DFT results

Task: estimate the HSE06 result for Os on Al's site in wurtzite AlN (space group P63mc) (charge +2, spin 1/2, about Cs symmetry, nucleus: Al with 4 N at 1.85 to 1.97 Å, 3.15 Å from the atom with the most spin, mean of 2 alike) (remark: the isotropic part lacks core polarization).
Answer: isotropic hyperfine parameter a for ²⁷Al 12.8 MHz and axial part b of the aluminum-27 hyperfine interaction (A∥ = A$_{iso}$ + 2b) 2.20 MHz